Calculations on trigonal CoFe5Te6 (P-3m1, No. 164) with MACE-MPA-0 (machine-learned potential) yield a Hill shear modulus of 47.70 GPa, a Young's modulus (Voigt–Reuss–Hill average) of 110.2 GPa, a second-order elastic constant C11 of 106.7 GPa, a second-order elastic constant C12 of 9.81 GPa, a second-order elastic constant C13 of 32.84 GPa and a second-order elastic constant C33 of 122.3 GPa.

With DFT-PBE, we obtain for cubic AlPdYZn (F-43m, No. 216) a near-Fermi-level density of states (DOS, window half-width ≈ 0.2 eV) of 0.416 states/eV per atom, an average vF of 5.969 10⁵ m/s, a Hill shear modulus of 14.15 GPa, a Young's modulus (Voigt–Reuss–Hill average) of 40.40 GPa, a second-order elastic constant C11 of 117.2 GPa and a second-order elastic constant C12 of 80.64 GPa.